Within PET-OMAD-S (machine-learned potential), BaZrF₆ (space group Fm3̄m) ((110) plane strained biaxially by -2.25%, remaining dimensions unchanged) is found to have an energy relative to the unstrained cell of 7.967 meV/atom and a mean in-plane stress, positive in tension of -2.489 GPa.
Hg₈SeTe₇ (space group Pmm2) (-2.4% biaxial strain parallel to (001)) was studied in Stillinger-Weber (force field), where its energy relative to the unstrained cell equals 6.057 meV/atom and its mean in-plane stress, positive in tension equals -1.231 GPa.
Zr6N (space group P-31m) (-1% uniaxial strain along [11-20]) was studied in SevenNet-0 (machine-learned potential), where its energy relative to the unstrained cell equals 0.192 meV/atom and its uniaxial stress, positive in tension equals -0.288 GPa.
post-perovskite MgGeO3 (space group Cmcm) (-1% biaxial strain in the (001) plane) was studied in PET-OMAD-S (machine-learned potential), where its energy relative to the unstrained cell equals 2.412 meV/atom and its mean in-plane stress, positive in tension equals -4.273 GPa.
Within PBEsol, CaTcF₆ (space group R3̄) ((0001) plane strained biaxially by -3%, remaining dimensions unchanged) is found to have an energy relative to the unstrained cell of 4.741 meV/atom and a mean in-plane stress, positive in tension of -0.341 GPa.
W₂Mo₂NbCrC₆ (space group Cm) (-2.4% biaxial strain parallel to (001)) was studied in PET-OMAD-S (machine-learned potential), where its energy relative to the unstrained cell equals 27.60 meV/atom and its mean in-plane stress, positive in tension equals -18.49 GPa.
CsRbPb₂Br₆ (space group P4/mmm) (+2.4% [110]/[001] shear strain) was studied in PBEsol, where its energy relative to the unstrained cell equals 0.261 meV/atom and its shear stress equals 0.087 GPa.
Within PET-OMat-S (machine-learned potential), NdMgPO (space group R3̄m) (-0.8% biaxial strain parallel to (112̄0)) is found to have an energy relative to the unstrained cell of 1.092 meV/atom and a mean in-plane stress, positive in tension of -1.174 GPa.
Within PET-OMat-S (machine-learned potential), CoPtNi2Si5 (space group Imm2) (+4.5% biaxial strain in the (001) plane) is found to have an energy relative to the unstrained cell of 18.71 meV/atom and a mean in-plane stress, positive in tension of 5.039 GPa.
beta-HgS (space group F4̄3m) (uniaxial [110] strain of +3.6%) was studied in PBEsol, where its energy relative to the unstrained cell equals 4.531 meV/atom and its uniaxial stress, positive in tension equals 1.653 GPa.
MoPt₃ (space group Pm3̄m) (+1.5% biaxial strain parallel to (001)) was studied in MEAM (force field), where its energy relative to the unstrained cell equals 3.795 meV/atom and its mean in-plane stress, positive in tension equals 2.602 GPa.
Within rVV10, W2S3Se (space group R3m) (-2.4% biaxial strain in the (0001) plane) is found to have an energy relative to the unstrained cell of 18.49 meV/atom and a mean in-plane stress, positive in tension of -6.649 GPa.